DFT results

With r²SCAN, we obtain for LiBO2 (P-4m2) a net moment of 0.00 μB/atom. With r²SCAN, we obtain for HfZrN₂ (R3̄m, #166) a net moment of 0.00 μB/atom. Calculations on KTlRe₂O₈ (Pmn2₁, #31) with r²SCAN yield a net moment of 0.00 μB/atom. Calculations on SrCaB₁₂O₈N₈ (Pc, #7) with HSE yield a net moment of 0.00 μB/atom. Calculations on NaSc2B2O2 (R-3m) with r²SCAN yield a net moment of 0.00 μB/atom. Calculations on MgVSiO4 (Pnma) with r2SCAN+U yield a net moment of 0.00 μB/atom. Calculations on KAcS2 (P63/mmc) with r2SCAN+rVV10 yield a net moment of 0.00 μB/atom. Calculations on CoSbS (cobalt antimony sulfide) (Pbca, #61) with r²SCAN yield a net moment of 0.00 μB/atom. Calculations on LaCu₃Ga₄O₁₂ (Im3̄, #204) with r2SCAN+U yield a net moment of 0.00 μB/atom. Calculations on matsubaraite (Sr₄Ti₅Si₄O₂₂) (C2/m, #12) with r²SCAN yield a net moment of 0.00 μB/atom. With PBE0, we obtain for SrHfO₃ (strontium hafnate) (P4mm, #99) a net moment of 0.00 μB/atom. Calculations on MgCd3Te4 (P-43m) with r2SCAN+rVV10 yield a net moment of 0.00 μB/atom. With r2SCANh, we obtain for HgSi2O5 (P21/c) a net moment of 0.00 μB/atom. Calculations on RbAuSnTe₃ (Ibam, #72) with r²SCAN yield a net moment of 0.00 μB/atom. Calculations on LiFeP (P4/nmm, #129) with r²SCAN yield a net moment of 0.00 μB/atom. With r²SCAN, we obtain for CaPr₂YZn₂ (P2₁/m, #11) (remark: 4f moments left out) a net moment of 0.00 μB/atom. With rev-vdW-DF2, we obtain for Nb3S2 (I4/mmm) a net moment of 0.00 μB/atom. Calculations on Li5Ir4H (P63/mmc) with r2SCAN+rVV10 yield a net moment of 0.00 μB/atom. Calculations on Mg3Al13O2 (P4mm) with r²SCAN yield a net moment of 0.00 μB/atom. Calculations on anti-K2NiF4-type Sr₄Sb₂O with r2SCANh yield a net moment of 0.00 μB/atom. With r²SCAN, we obtain for Ti₅Cd₄C₃ (R3̄m, #166) a net moment of 0.00 μB/atom. With rev-vdW-DF2, we obtain for C2F4 (P21/c) a net moment of 0.00 μB/atom. With r2SCAN+rVV10, we obtain for SnF3 (P6/mmm) a net moment of 0.00 μB/atom. Calculations on CeHf₂GeO₈ (I4̄2m, #121) with HSE yield a net moment of 0.00 μB/atom. With r²SCAN, we obtain for Y₂TaIr₂PtSb₃ (I4̄m2, #119) a net moment of 0.00 μB/atom. Calculations on Tb2BeAl2B7 (Amm2) with r²SCAN (remark: 4f moments left out) yield a net moment of 0.00 μB/atom. Calculations on HfBeAs (P-6m2) with r2SCAN+rVV10 yield a net moment of 0.00 μB/atom. With r2SCAN+rVV10, we obtain for Mg₂SnS₄ (P2/m, #10) a net moment of 0.00 μB/atom. With r²SCAN, we obtain for Sc₃C₄ (Immm, #71) a net moment of 0.00 μB/atom. Calculations on KICl₂ (potassium dichloroiodate) (Pnma, #62) with r2SCAN+rVV10 yield a net moment of 0.00 μB/atom. With HSE, we obtain for Pb₄HfTi₃O₁₂ (R3̄m, #166) a net moment of 0.00 μB/atom. Calculations on Zr₃Pb (Pm3̄m, #221) with r2SCAN+rVV10 yield a net moment of 0.00 μB/atom.